hexagonal LaZnGa (space group #186) by r²SCAN → average volume per atom 23.2 A^3/atom
orthorhombic TiCoIn (space group #63) by r²SCAN → average volume per atom 16.9 A^3/atom